Calculated properties

[HSE06 + SOC] InP/InAlAs (68.75% In) heterostructure grown on In0.6875Al0.3125As(001): Ec(In0.6875Al0.3125As) - Ec(InP) = -0.050 eV, Ev(InP) - Ev(In0.6875Al0.3125As) = -0.228 eV, calculated bandgap of InP = 1.259 eV, calculated bandgap of In0.6875Al0.3125As = 0.980 eV
[HSE06 + SOC] In0.5625Al0.1875Ga0.25As/In0.5625Ga0.4375As0.9375Sb0.0625 on AlAs0.4375Sb0.5625(001): Ec(In0.5625Ga0.4375As0.9375Sb0.0625) - Ec(In0.5625Al0.1875Ga0.25As) = -0.191 eV, Ev(In0.5625Al0.1875Ga0.25As) - Ev(In0.5625Ga0.4375As0.9375Sb0.0625) = -0.138 eV, calculated bandgap of In0.5625Al0.1875Ga0.25As = 0.793 eV, calculated bandgap of In0.5625Ga0.4375As0.9375Sb0.0625 = 0.464 eV
[a dielectric-dependent hybrid + SOC] AgNbO3/PbTiO3 heterostructure grown on AgNbO3(001) (remark: this method failed a lab check: barrier for electrons): Ec(PbTiO3) - Ec(AgNbO3) = 0.454 eV
[HSE06 + SOC] In0.5Ga0.5As0.75Sb0.25/AlGaSb (37.5% Al) heterostructure grown on GaSb(001): Ec(Al0.375Ga0.625Sb) - Ec(In0.5Ga0.5As0.75Sb0.25) = 1.027 eV, Ev(In0.5Ga0.5As0.75Sb0.25) - Ev(Al0.375Ga0.625Sb) = -0.134 eV, calculated bandgap of In0.5Ga0.5As0.75Sb0.25 = 0.165 eV, calculated bandgap of Al0.375Ga0.625Sb = 1.058 eV
[HSE06 + SOC] InAs/Al0.5625Ga0.4375As0.125Sb0.875 heterostructure grown on InAs(110): Ec(Al0.5625Ga0.4375As0.125Sb0.875) - Ec(InAs) = 1.317 eV, Ev(InAs) - Ev(Al0.5625Ga0.4375As0.125Sb0.875) = -0.335 eV, calculated bandgap of InAs = 0.300 eV, calculated bandgap of Al0.5625Ga0.4375As0.125Sb0.875 = 1.282 eV
[HSE06 + SOC] ZnSSe (68.75% Se)/ZnSSe (12.5% Se) heterostructure grown on ZnS0.3125Se0.6875(001): Ec(ZnS0.875Se0.125) - Ec(ZnS0.3125Se0.6875) = 0.103 eV, Ev(ZnS0.3125Se0.6875) - Ev(ZnS0.875Se0.125) = 0.298 eV, calculated bandgap of ZnS0.3125Se0.6875 = 2.560 eV, calculated bandgap of ZnS0.875Se0.125 = 2.962 eV
[HSE06 + SOC] Hg0.3125Zn0.6875S0.75Se0.25/MgS heterostructure grown on ZnSe(001): Ec(MgS) - Ec(Hg0.3125Zn0.6875S0.75Se0.25) = 1.352 eV, Ev(Hg0.3125Zn0.6875S0.75Se0.25) - Ev(MgS) = 1.399 eV, calculated bandgap of Hg0.3125Zn0.6875S0.75Se0.25 = 1.788 eV, calculated bandgap of MgS = 4.539 eV
[HSE06 + SOC] In0.625Al0.375As/GaSb on GaSb(001): Ec(GaSb) - Ec(In0.625Al0.375As) = 0.419 eV, Ev(In0.625Al0.375As) - Ev(GaSb) = -0.628 eV, calculated bandgap of In0.625Al0.375As = 0.798 eV, calculated bandgap of GaSb = 0.589 eV
[a dielectric-dependent hybrid + SOC] SrTiO3/KTaO3 heterostructure grown on CaHfO3(001) (remark: this method failed a lab check: barrier for electrons): Ec(KTaO3) - Ec(SrTiO3) = 0.003 eV
[HSE06 + SOC] ZnMgTe (43.75% Zn)/HgZnTe (43.75% Hg) heterostructure grown on Hg0.4375Zn0.5625Te(001): Ec(Hg0.4375Zn0.5625Te) - Ec(Zn0.4375Mg0.5625Te) = -0.987 eV, Ev(Zn0.4375Mg0.5625Te) - Ev(Hg0.4375Zn0.5625Te) = -0.625 eV, calculated bandgap of Zn0.4375Mg0.5625Te = 2.457 eV, calculated bandgap of Hg0.4375Zn0.5625Te = 0.845 eV
[HSE06 + SOC] Al0.625Ga0.375As0.1875Sb0.8125/GaAsSb (81.25% Sb) heterostructure grown on InP0.625Sb0.375(001): Ec(GaAs0.1875Sb0.8125) - Ec(Al0.625Ga0.375As0.1875Sb0.8125) = -0.625 eV, Ev(Al0.625Ga0.375As0.1875Sb0.8125) - Ev(GaAs0.1875Sb0.8125) = -0.313 eV, calculated bandgap of Al0.625Ga0.375As0.1875Sb0.8125 = 1.272 eV, calculated bandgap of GaAs0.1875Sb0.8125 = 0.334 eV
[a dielectric-dependent hybrid + SOC] β-AlIn0.25Ga0.75O3/β-Ga2O3 heterostructure grown on β-Al0.75Ga1.25O3(010): Ec(β-Ga2O3) - Ec(β-AlIn0.25Ga0.75O3) = -0.649 eV, calculated bandgap of β-AlIn0.25Ga0.75O3 = 5.870 eV, calculated bandgap of β-Ga2O3 = 5.204 eV
[HSE06 + SOC] Al0.125Ga0.875As0.9375P0.0625/GaAs heterostructure grown on GaAs(001): Ec(GaAs) - Ec(Al0.125Ga0.875As0.9375P0.0625) = -0.091 eV, Ev(Al0.125Ga0.875As0.9375P0.0625) - Ev(GaAs) = -0.096 eV, calculated bandgap of Al0.125Ga0.875As0.9375P0.0625 = 1.491 eV, calculated bandgap of GaAs = 1.304 eV
[HSE06 + SOC] In0.9375Al0.0625As0.875P0.125/InAsP (25% P) heterostructure grown on InAs0.75P0.25(001): Ec(InAs0.75P0.25) - Ec(In0.9375Al0.0625As0.875P0.125) = -0.031 eV, Ev(In0.9375Al0.0625As0.875P0.125) - Ev(InAs0.75P0.25) = 0.021 eV, calculated bandgap of In0.9375Al0.0625As0.875P0.125 = 0.554 eV, calculated bandgap of InAs0.75P0.25 = 0.544 eV
[HSE06 + SOC] In0.625Al0.375As0.5625P0.4375/InGaAs (56.25% In) heterostructure grown on InP(001): Ec(In0.5625Ga0.4375As) - Ec(In0.625Al0.375As0.5625P0.4375) = -0.556 eV, Ev(In0.625Al0.375As0.5625P0.4375) - Ev(In0.5625Ga0.4375As) = -0.353 eV, calculated bandgap of In0.625Al0.375As0.5625P0.4375 = 1.510 eV, calculated bandgap of In0.5625Ga0.4375As = 0.601 eV
[HSE06 + SOC] SiGe (12.5% Ge)/SiGe (37.5% Ge) heterostructure grown on Si(001): Ec(Si0.625Ge0.375) - Ec(Si0.875Ge0.125) = 0.093 eV, Ev(Si0.875Ge0.125) - Ev(Si0.625Ge0.375) = -0.259 eV, calculated bandgap of Si0.875Ge0.125 = 1.022 eV, calculated bandgap of Si0.625Ge0.375 = 0.856 eV
[HSE06 + SOC] InGaSb (81.25% In)/InSb heterostructure grown on InSb(110) (remark: a layer has next to no gap): Ec(InSb) - Ec(In0.8125Ga0.1875Sb) = 0.111 eV, Ev(In0.8125Ga0.1875Sb) - Ev(InSb) = 0.039 eV, calculated bandgap of In0.8125Ga0.1875Sb = -0.073 eV, calculated bandgap of InSb = 0.077 eV
[HSE06 + SOC] In0.5625Al0.4375As0.0625P0.9375/In0.125Al0.875As0.3125P0.6875 heterostructure grown on GaAs(001): Ec(In0.125Al0.875As0.3125P0.6875) - Ec(In0.5625Al0.4375As0.0625P0.9375) = -0.293 eV, Ev(In0.5625Al0.4375As0.0625P0.9375) - Ev(In0.125Al0.875As0.3125P0.6875) = 0.066 eV, calculated bandgap of In0.5625Al0.4375As0.0625P0.9375 = 2.186 eV, calculated bandgap of In0.125Al0.875As0.3125P0.6875 = 1.959 eV
[HSE06 + SOC] In0.3125Ga0.6875P0.4375Sb0.5625/ZnCdSe (37.5% Zn) heterostructure grown on InP(110) (remark: this method failed a lab check: barrier for electrons): Ec(Zn0.375Cd0.625Se) - Ec(In0.3125Ga0.6875P0.4375Sb0.5625) = -0.464 eV
[HSE06 + SOC] Hg0.6875Cd0.3125S0.8125Se0.1875/ZnSTe (62.5% Te) heterostructure grown on CdS(001): Ec(ZnS0.375Te0.625) - Ec(Hg0.6875Cd0.3125S0.8125Se0.1875) = 1.715 eV, Ev(Hg0.6875Cd0.3125S0.8125Se0.1875) - Ev(ZnS0.375Te0.625) = -0.542 eV, calculated bandgap of Hg0.6875Cd0.3125S0.8125Se0.1875 = 0.697 eV, calculated bandgap of ZnS0.375Te0.625 = 1.870 eV
[HSE06 + SOC] In0.875Ga0.125As0.75P0.25/In0.5Al0.4375Ga0.0625As heterostructure grown on In0.5625Al0.4375As(001): Ec(In0.5Al0.4375Ga0.0625As) - Ec(In0.875Ga0.125As0.75P0.25) = 0.467 eV, Ev(In0.875Ga0.125As0.75P0.25) - Ev(In0.5Al0.4375Ga0.0625As) = 0.201 eV, calculated bandgap of In0.875Ga0.125As0.75P0.25 = 0.606 eV, calculated bandgap of In0.5Al0.4375Ga0.0625As = 1.274 eV
[HSE06 + SOC] AlAsP (12.5% P)/AlGaAs (87.5% Al) heterostructure grown on GaAs(001): Ec(Al0.875Ga0.125As) - Ec(AlAs0.875P0.125) = 0.119 eV, Ev(AlAs0.875P0.125) - Ev(Al0.875Ga0.125As) = -0.129 eV, calculated bandgap of AlAs0.875P0.125 = 1.974 eV, calculated bandgap of Al0.875Ga0.125As = 1.965 eV
[HSE06 + SOC] GaAs0.125P0.4375Sb0.4375/CdS heterostructure grown on InP(110) (remark: this method failed a lab check: barrier for electrons): Ec(CdS) - Ec(GaAs0.125P0.4375Sb0.4375) = -0.443 eV
[HSE06 + SOC] AlGaAs (43.75% Al)/AlAsP (18.75% P) heterostructure grown on AlP0.75Sb0.25(001): Ec(AlAs0.8125P0.1875) - Ec(Al0.4375Ga0.5625As) = -0.367 eV, Ev(Al0.4375Ga0.5625As) - Ev(AlAs0.8125P0.1875) = 0.416 eV, calculated bandgap of Al0.4375Ga0.5625As = 1.925 eV, calculated bandgap of AlAs0.8125P0.1875 = 1.975 eV